{"formula": "zinc at a Σ = 17 (410)[001] symmetrical tilt boundary in an fcc copper bicrystal", "case": "0.79 nm² per solute atom", "xc": "GGA-PBEsol", "remark": "the same calculation in r2SCAN missed its lab check", "E_seg,min (from a bulk Cu substitutional site, negative if bound) [eV]": -0.21}